- tetragonal Rb2NaNiF6 (No. 139): r2SCAN+U formation energy from the elements -2.7 eV/atom
- orthorhombic Bi2CuScS5 (No. 36): r²SCAN formation energy from the elements -0.9 eV/atom
- triclinic LiIn(IO3)4 (No. 2): r2SCAN+rVV10 formation energy from the elements -0.8 eV/atom
- cubic ordered Mg0.75Hg0.25Se (No. 215): r2SCAN+rVV10 formation energy from the elements -1.1 eV/atom
- orthorhombic Na2CuAs (No. 63): r²SCAN formation energy from the elements -0.5 eV/atom
- monoclinic K2MnF5·H2O (No. 11): r2SCAN+U formation energy from the elements -2.5 eV/atom
- monoclinic NaY(PO4)F (No. 12): r²SCAN formation energy from the elements -3.2 eV/atom
- monoclinic CaSc2Te4 (No. 10): r2SCAN+rVV10 formation energy from the elements -1.6 eV/atom
- RbCd13 (Fm-3c): r²SCAN formation energy from the elements -0.1 eV/atom
- monoclinic In2Se3 (No. 9): r2SCAN+rVV10 formation energy from the elements -0.7 eV/atom [observed: In2Se3 (SOL-A): formation enthalpy -78 kcal/mol (298 K)]
- tetragonal Li2B4O7 (No. 110): r²SCAN formation energy from the elements -2.6 eV/atom [observed: formation enthalpy -803.6 kcal/mol (polycrystal, 298 K, solution calorimetry)]
- triclinic MgGa2Te3Se (No. 1): r2SCAN+rVV10 formation energy from the elements -0.7 eV/atom
- rhombohedral LiScS2 (No. 166): r²SCAN formation energy from the elements -2.0 eV/atom
- cubic Sn6SiO8 (No. 216): r²SCAN formation energy from the elements -1.7 eV/atom
- orthorhombic Rb2PdTe2 (No. 71): r2SCAN+rVV10 formation energy from the elements -0.9 eV/atom
- tetragonal NdTeCl (No. 129): r2SCAN+rVV10 formation energy from the elements -2.2 eV/atom